Calculated properties

* Ba$_4$SrTe$_5$ (R-3m), under uniaxial strain of +3.6% in the [0001] direction: DFT-r2SCAN theoretical energy band gap 1.96 eV